Calculated properties

Crystal & System & Theory & Remark & Result \\
\hline
substitutional La on the Ti site in amorphous Ti$_{35}$Al$_{15}$N$_{50}$ & averaged over sites & PBEsol on r2SCAN geometries & not checked against measurements; a learned potential made the glass; only 1 site gave a value; sites were chosen for an easy hop of the host's atom & impurity–vacancy binding energy with a neighboring V_Ti (positive values mean attraction) 1.93 eV; E$_{m}$ into a neighbouring V_Ti 0.18 eV \\
substitutional W on the Ti site in amorphous TiB$_{2}$ & averaged over sites & RPBE on r2SCAN geometries & not checked against measurements; a learned potential made the glass; some hops differ from the host atom's; sites were chosen for an easy hop of the host's atom & impurity–vacancy binding energy with a neighboring V_Ti (positive values mean attraction) 0.03 eV; activation energy of the vacancy hop relative to that of Ti itself (difference in barriers minus vacancy binding) 0.86 eV \\
Pt on Ti's site in amorphous Ti35Al15N50 & mean over sites & RPBE on r2SCAN geometries & not checked against measurements; a learned potential made the glass; some hops differ from the host atom's; only 1 site gave a value; sites were chosen for an easy hop of the host's atom & impurity–vacancy binding energy with a neighboring V_Ti (positive values mean attraction) -0.19 eV; activation energy of the vacancy hop relative to that of Ti itself (difference in barriers minus vacancy binding) 0.42 eV \\
Ga on Ti's site in amorphous Ti35Al15N50 & mean over sites & RPBE on r2SCAN geometries & not checked against measurements; a learned potential made the glass; some hops don't start from their lowest state; only 1 site gave a value; sites were chosen for an easy hop of the host's atom & impurity–vacancy binding energy with a neighboring V_Ti (positive values mean attraction) 0.11 eV; activation energy of the vacancy hop relative to that of Ti itself (difference in barriers minus vacancy binding) -0.43 eV \\
Sb on Ti's site in amorphous Ti47N33O20 & mean over sites & RPBE on r2SCAN geometries & not checked against measurements; a learned potential made the glass; some hops differ from the host atom's; only 2 sites gave a value; sites were chosen for an easy hop of the host's atom & impurity–vacancy binding energy with a neighboring V_Ti (positive values mean attraction) 0.74 eV \\
substitutional Ga on the Ti site in amorphous Ru$_{50}$Ti$_{50}$ & averaged over sites & RPBE on r2SCAN geometries & not checked against measurements; a learned potential made the glass; only 1 site gave a value; sites were chosen for an easy hop of the host's atom & impurity–vacancy binding energy with a neighboring V_Ti (positive values mean attraction) 0.11 eV; E$_{m}$ into a neighbouring V_Ti 0.88 eV \\
substitutional Li on the Ti site in amorphous TiSi & averaged over sites & r2SCAN & not checked against measurements; a learned potential made the glass; sites were chosen for an easy hop of the host's atom & impurity–vacancy binding energy with a neighboring V_Ti (positive values mean attraction) -0.06 eV; E$_{m}$ into a neighbouring V_Ti 0.27 eV \\
substitutional Nb on the Ti site in amorphous Ti$_{42}$Si$_{8}$N$_{50}$ & averaged over sites & PBEsol on r2SCAN geometries & not checked against measurements; a learned potential made the glass; sites were chosen for an easy hop of the host's atom & impurity–vacancy binding energy with a neighboring V_Ti (positive values mean attraction) 0.03 eV; E$_{m}$ into a neighbouring V_Ti 1.36 eV \\